First-principles data

With PBE, we obtain for a (100)-oriented surface of tetragonal FeCl₂ in No. 136 (film 8.9 angstroms in thickness) (remark: not the ground state) a surface energy of 0.00 J/m^2.